Calculated properties

| Formula | Symmetry | System | Method | Near-Fermi-level density of states (DOS, window half-width ≈ 0.4 eV) [states/eV per atom] |
|---|---|---|---|---|
| Au2 C1 N1 V4 | P-3m1 | B incorporated on the C sublattice, on 1 of 4 sublattice sites | r2SCAN meta-GGA | 0.661 |